Calculated properties

| formula | space group | case | functional | result |
|---|---|---|---|---|
| monoclinic Pb₃(PO₄)₂ | C2/c | - | r2SCAN meta-GGA | single-axis rms displacement u_rms (Pb, 298 K) 0.120 Å; single-axis rms displacement u_rms (P, 298 K) 0.102 Å; single-axis rms displacement u_rms (O, 298 K) 0.135 Å |
| α-Zn₂V₂O₇ | - | O 1s XPS peak, reference: IrO2, in space group 136 | r2SCAN meta-GGA | core-level binding energy referenced to the VBM 528.33 eV; core-level binding energy shift -1.67 eV; initial-state shift -2.91 eV; final-state contribution to the core-level shift 1.24 eV |
| tetragonal Ba₃Sc₂S₆ | I4/mmm | - | r2SCAN+rVV10 | energy above hull (E_hull) 55 meV per atom; E_coh 5.41 eV/atom; volumetric mass density 3.83 g/cm³ |
| orthorhombic CsGdCdSe₃ | Cmcm | at 300 K | r2SCAN+rVV10 | median group speed of heat-carrying modes in the direction of poorest heat conduction 0.81 km/s; median τ of heat-carrying phonons along the direction of lowest κ 13 ps |
| orthorhombic Cd₂BeO₃ | Cmc2₁ | - | r2SCAN meta-GGA | phonon contribution to the Helmholtz free energy (T = 50 K) 67 meV per atom; phonon contribution to the Helmholtz free energy (T = 100 K) 64 meV per atom; phonon contribution to the Helmholtz free energy (T = 200 K) 53 meV per atom; phonon contribution to the Helmholtz free energy (T = 298 K) 34 meV per atom; phonon contribution to the Helmholtz free energy (T = 600 K) -58 meV per atom; phonon contribution to the Helmholtz free energy (T = 1000 K) -236 meV per atom |
| SrPd4F12 | Im-3 | - | r2SCAN meta-GGA | volume per atom 15.5 Å³ per atom |
| BaNb7O9 | P4/mmm | - | r2SCAN meta-GGA | per cent change in a-axis length for a unit-cell volume change of 1 per cent 0.29; percent change in lattice parameter c per 1% change in volume 0.42 |
| Ge5Si11 | Cm | - | r2SCAN meta-GGA | single-axis rms displacement u_rms (Ge, 298 K) 0.080 Å; single-axis rms displacement u_rms (Si, 298 K) 0.080 Å |